DFT results

Q: What does PBEsol give for CdPb₄S₅ (#79)?
A: The elastic Debye temperature is 216.9 K.

Task: estimate the PET-OMat-S (machine-learned potential) result for Pt₂Ru₃Cr (#6).
Answer: transverse speed of sound in a polycrystal 2.978 km/s and elastic Debye temperature 410.8 K